Calculations on hexagonal YMn6SnGe5 in No. 187 with DFT-PBEsol (remark: doubtful: it includes the strain energy of another functional's geometry) yield an alloy formation enthalpy from the P6/mmm parent compounds YMn6Sn6 and YMn6Ge6 of 15.60 meV per atom.